Simulation summary

* Cs2Ga2O(BO3)2 (P-31c, #163): r2SCAN meta-GGA elongation of the equilibrium shape 1, flatness of the equilibrium shape 2.6, share of the equilibrium shape on its main form of face 58 %, mean surface energy of the equilibrium shape 0.56 J/m², formation energy of a 5 nm particle -2.203 eV per atom, sphericity of the equilibrium shape 0.75
* Zr2Se3 (C2/m, #12): r2SCAN+rVV10 elongation of the equilibrium shape 1.09, flatness of the equilibrium shape 1.05, share of the equilibrium shape on its main form of face 34 %, mean surface energy of the equilibrium shape 0.73 J/m², formation energy of a 5 nm particle -1.452 eV per atom, sphericity of the equilibrium shape 0.90
* Er2ZnSi3 (Fmmm, #69): r2SCAN meta-GGA elongation of the equilibrium shape 1.06, flatness of the equilibrium shape 1.01, share of the equilibrium shape on its main form of face 59 %, mean surface energy of the equilibrium shape 0.99 J/m², formation energy of a 5 nm particle -0.517 eV per atom, sphericity of the equilibrium shape 0.92
* NaHf5Ti2Si7Te7 (C2/m, #12): r2SCAN meta-GGA elongation of the equilibrium shape 1.03, flatness of the equilibrium shape 7.75, share of the equilibrium shape on its main form of face 77 %, mean surface energy of the equilibrium shape 0.29 J/m², formation energy of a 5 nm particle -0.669 eV per atom, sphericity of the equilibrium shape 0.51
* InGeTe2 (R-3m, #166): r2SCAN+rVV10 elongation of the equilibrium shape 1, flatness of the equilibrium shape 1.04, share of the equilibrium shape on its main form of face 21 %, mean surface energy of the equilibrium shape 0.39 J/m², formation energy of a 5 nm particle -0.109 eV per atom, sphericity of the equilibrium shape 0.97
* Ba9Nb10O30 (P-1, #2): r2SCAN meta-GGA elongation of the equilibrium shape 1.02, flatness of the equilibrium shape 1, share of the equilibrium shape on its main form of face 20 %, mean surface energy of the equilibrium shape 1.26 J/m², formation energy of a 5 nm particle -2.982 eV per atom, sphericity of the equilibrium shape 0.93
* Sr2ThIr8PbGe6Si2 (P4mm): r2SCAN meta-GGA elongation of the equilibrium shape 1, flatness of the equilibrium shape 3.24, share of the equilibrium shape on its main form of face 60 %, mean surface energy of the equilibrium shape 0.79 J/m², formation energy of a 5 nm particle -0.524 eV per atom, sphericity of the equilibrium shape 0.74
* RbTi3N4 (P63/mmc, #194): r2SCAN meta-GGA elongation of the equilibrium shape 1, flatness of the equilibrium shape 5.88, share of the equilibrium shape on its main form of face 77 %, mean surface energy of the equilibrium shape 0.47 J/m², formation energy of a 5 nm particle -1.397 eV per atom
* Hf2TiO6 (P42/mnm, #136): r2SCAN meta-GGA elongation of the equilibrium shape 1.48, flatness of the equilibrium shape 1, share of the equilibrium shape on its main form of face 60 %, mean surface energy of the equilibrium shape 1.13 J/m², formation energy of a 5 nm particle -3.479 eV per atom, sphericity of the equilibrium shape 0.88
* HgSn13Se26 (R-3, #148): r2SCAN+rVV10 elongation of the equilibrium shape 1, flatness of the equilibrium shape 2.5, share of the equilibrium shape on its main form of face 50 %, mean surface energy of the equilibrium shape 0.30 J/m², formation energy of a 5 nm particle -0.328 eV per atom, sphericity of the equilibrium shape 0.81
* Bi6Hf9Te16 (P-3, #147): r2SCAN+rVV10 elongation of the equilibrium shape 1, flatness of the equilibrium shape 3.22, share of the equilibrium shape on its main form of face 59 %, mean surface energy of the equilibrium shape 0.30 J/m², formation energy of a 5 nm particle -0.634 eV per atom, sphericity of the equilibrium shape 0.72
* Sr2Ru3O8 (C2/m, #12): r2SCAN+rVV10 elongation of the equilibrium shape 1.07, flatness of the equilibrium shape 1.13, share of the equilibrium shape on its main form of face 33 %, mean surface energy of the equilibrium shape 1.14 J/m², formation energy of a 5 nm particle -1.717 eV per atom, sphericity of the equilibrium shape 0.92
* Rb2NaLiCa4I12 (P21/c, #14): r2SCAN+rVV10 elongation of the equilibrium shape 1.13, flatness of the equilibrium shape 1.08, share of the equilibrium shape on its main form of face 19 %, mean surface energy of the equilibrium shape 0.26 J/m², formation energy of a 5 nm particle -1.649 eV per atom, sphericity of the equilibrium shape 0.95
* Na2Li9Ti19WB48 (R3m, #160): r2SCAN meta-GGA elongation of the equilibrium shape 1, flatness of the equilibrium shape 11.65, share of the equilibrium shape on its main form of face 85 %, mean surface energy of the equilibrium shape 0.59 J/m², sphericity of the equilibrium shape 0.40
* β-MoSi2 (P6222, #180): r2SCAN+rVV10 elongation of the equilibrium shape 1, flatness of the equilibrium shape 1, share of the equilibrium shape on its main form of face 46 %, mean surface energy of the equilibrium shape 2.41 J/m², formation energy of a 5 nm particle -0.219 eV per atom, sphericity of the equilibrium shape 0.97
* La4FeIr5 (Pmna, #53): r2SCAN meta-GGA elongation of the equilibrium shape 1.01, flatness of the equilibrium shape 1.16, share of the equilibrium shape on its main form of face 17 %, mean surface energy of the equilibrium shape 1.29 J/m², formation energy of a 5 nm particle -0.434 eV per atom, sphericity of the equilibrium shape 0.97
* Hf4Nb8TlSi12Sb8Te4 (I4/mmm): r2SCAN+rVV10 elongation of the equilibrium shape 1, share of the equilibrium shape on its main form of face 78 %, mean surface energy of the equilibrium shape 0.57 J/m²
* CaPd3Ti4O12 (Im-3, #204): r2SCAN meta-GGA elongation of the equilibrium shape 1, flatness of the equilibrium shape 1, mean surface energy of the equilibrium shape 1.19 J/m², formation energy of a 5 nm particle -2.359 eV per atom, sphericity of the equilibrium shape 0.95
* WSi2O7 (P42212, #94): r2SCAN meta-GGA (remark: with most of the surface rearranged) elongation of the equilibrium shape 1, flatness of the equilibrium shape 2.59, share of the equilibrium shape on its main form of face 46 %, mean surface energy of the equilibrium shape 0.99 J/m², formation energy of a 5 nm particle -2.561 eV per atom, sphericity of the equilibrium shape 0.81
* Ti6GaC5Sb (P-6m2, #187): r2SCAN meta-GGA elongation of the equilibrium shape 1, share of the equilibrium shape on its main form of face 87 %, mean surface energy of the equilibrium shape 0.54 J/m²
* Ba2CaPd3O6 (Fmmm, #69): r2SCAN+rVV10 elongation of the equilibrium shape 1.14, flatness of the equilibrium shape 1.05, share of the equilibrium shape on its main form of face 65 %, mean surface energy of the equilibrium shape 1.18 J/m², formation energy of a 5 nm particle -1.783 eV per atom, sphericity of the equilibrium shape 0.92
* Dy3Pt7Ge4 (C2/m, #12): r2SCAN meta-GGA elongation of the equilibrium shape 1.05, flatness of the equilibrium shape 1.09, share of the equilibrium shape on its main form of face 28 %, mean surface energy of the equilibrium shape 1.23 J/m², formation energy of a 5 nm particle -0.847 eV per atom, sphericity of the equilibrium shape 0.93
* BeAl2SiN4 (I-42m, #121): r2SCAN+rVV10 elongation of the equilibrium shape 1.02, flatness of the equilibrium shape 1, share of the equilibrium shape on its main form of face 64 %, mean surface energy of the equilibrium shape 2.81 J/m², formation energy of a 5 nm particle -1.301 eV per atom, sphericity of the equilibrium shape 0.91
* YF3 (P-3c1, #165): r2SCAN meta-GGA elongation of the equilibrium shape 1, flatness of the equilibrium shape 1.05, share of the equilibrium shape on its main form of face 46 %, mean surface energy of the equilibrium shape 0.70 J/m², formation energy of a 5 nm particle -4.392 eV per atom, sphericity of the equilibrium shape 0.91